{"compound": "TaSiAs", "space_group": "P4/nmm", "method": "r²SCAN", "formation energy [eV per atom]": -0.55}
{"compound": "Hf2WGeO8", "space_group": "P2", "method": "r²SCAN", "formation energy [eV per atom]": -2.80}
{"compound": "Fe₂Co₄InSi", "space_group": "R3̄m", "method": "WC", "remark": "doubtful: it includes the strain energy of another functional's geometry", "formation energy [eV per atom]": -0.15}
{"compound": "orthorhombic silicon(IV) sulfide", "method": "PET-OMat-S+D3(BJ) (machine-learned potential)", "formation energy [eV per atom]": -0.75, "expt.": "formation enthalpy -250.6 kJ/mol, or -0.8658 eV/atom (298 K)"}
{"compound": "KScSTe", "space_group": "R3m", "method": "PBE", "formation energy [eV per atom]": -1.47}
{"compound": "Cu₃GeSe₄", "system": "2D form", "method": "MACE-MPA-0 (machine-learned potential)", "formation energy [eV per atom]": 0.04}
{"compound": "SbNbO₄", "space_group": "P4/mmm", "method": "PBEsol", "formation energy [eV per atom]": -1.97}
{"compound": "Au₂ZnSnS₄", "space_group": "I4̄2m", "method": "r²SCAN", "formation energy [eV per atom]": -0.32}
{"compound": "WSSe", "space_group": "P6̄m2", "method": "PBE+D3(BJ)", "formation energy [eV per atom]": -0.75}
{"compound": "YSc₂InN₄", "space_group": "I4̄m2", "method": "r²SCAN", "remark": "doubtful: it includes the strain energy of another functional's geometry", "formation energy [eV per atom]": -1.54}
{"compound": "MnFe₃Pt₄", "space_group": "I4/mmm", "method": "PET-OMat-S (machine-learned potential)", "remark": "not the ground state", "formation energy [eV per atom]": -0.25}
{"compound": "BaYFe₃O₇", "space_group": "Cmm2", "method": "PBE+U", "formation energy [eV per atom]": -2.41}
{"compound": "ordered Hf₀.₇₅Ti₀.₂₅O₂", "space_group": "Pm3̄m", "method": "r2SCAN+rVV10", "formation energy [eV per atom]": -3.71}
{"compound": "ordered Ta₀.₇₅Nb₀.₂₅C", "space_group": "I4/mmm", "method": "BLYP", "remark": "doubtful: it includes the strain energy of another functional's geometry", "formation energy [eV per atom]": -0.61}
{"compound": "Co₂SeO₄F₂", "space_group": "C2/c", "method": "PBE+U", "formation energy [eV per atom]": -1.56}
{"compound": "ordered Sn₀.₂₅Ge₀.₇₅Te", "space_group": "C2/m", "method": "r²SCAN", "formation energy [eV per atom]": -0.06}
{"compound": "Ge₂Ga₂Se₅", "space_group": "P3̄m1", "method": "rev-vdW-DF2", "formation energy [eV per atom]": -0.35}
{"compound": "TaMoRe₂", "space_group": "P2/m", "method": "r²SCAN", "remark": "doubtful: it includes the strain energy of another functional's geometry", "formation energy [eV per atom]": -0.10}
{"compound": "HfV₂O₆", "space_group": "C222", "method": "PBE", "formation energy [eV per atom]": -2.63}
{"compound": "NbSiCSn", "space_group": "P3m1", "method": "r²SCAN", "formation energy [eV per atom]": 0.74}
{"compound": "Li4SnS3O", "space_group": "Cmc21", "method": "r²SCAN", "remark": "doubtful: it includes the strain energy of another functional's geometry", "formation energy [eV per atom]": -1.36}
{"compound": "NaBi₂", "space_group": "Fd3̄m", "method": "PBEsol", "remark": "doubtful", "formation energy [eV per atom]": -0.14}
{"compound": "ordered Cd₀.₅Zn₀.₅O", "space_group": "R3m", "method": "MACE-MPA-0 (machine-learned potential)", "formation energy [eV per atom]": -1.31}
{"compound": "V₂SiN₂S₂", "space_group": "P6̄m2", "method": "PBE", "formation energy [eV per atom]": -0.82}